Ga-Zn-O in the amorphous phase (Ga:Zn at. ratio 5:1), O atom (bonded to 3 Ga; 2.91 Å from the defect) at an O vacancy (charge +2; the missing O was bonded to 3 Ga and 1 Zn; nearest metals Zn at 2.3 Å, Ga at 2.4 Å, Ga at 2.5 Å, Ga at 2.6 Å and Ga at 3.2 Å) | r2SCAN (remark: not checked against measurements; a learned potential made the glass; includes a lasting rearrangement of the glass; without the cell's charged background, about 0.2 eV higher per unit of positive charge; with the core hole its sign may differ) | O 1s BE shift (initial state only) vs. mean O BE of the defect-free film 0.49 eV | initial-state O 1s core-level binding energy shift relative to the same atom in the defect-free structure 0.28 eV